Computed values

crystal  space group  method  formation energy [eV/atom]
RbTi6Cl7  P3, trigonal  r2SCAN+rVV10  -1.5
FrMgSb  Pnma  DFT-r2SCAN  -0.6
SmY3Ti4O14  R-3m, rhombohedral  r2SCANh  -3.7
Sr2CdWO6  P21/c, monoclinic  r2SCAN+rVV10  -2.7
TaNb4S4  I4/m, tetragonal  DFT-PBEsol  -1.0
CdMnO2  R-3m, rhombohedral  r2SCAN+U  -1.6
Nb5Ge4  Pnma  DFT-r2SCAN  -0.5
RuB  Pmma, orthorhombic  DFT-r2SCAN  -0.1
Zr5PtSb3  P63/mcm, hexagonal  DFT-r2SCAN  -0.9
Ti4PbC3  P63/mmc  DFT-r2SCAN  -0.8
NiAl2HfO6  R3, rhombohedral  r2SCAN+U  -3.0
TaNi6Te2  I4mm, tetragonal  DFT-r2SCAN  -0.2
HgNbS2  P63/mmc, hexagonal  r2SCAN+rVV10  -0.9
monoclinic GeAs  C2/m, monoclinic  HSEsol  -0.1
AcHO  P4/nmm, tetragonal  DFT-r2SCAN  -2.4
Cs2K5SbTe2  I4/mmm, tetragonal  HSE06+D3  -0.9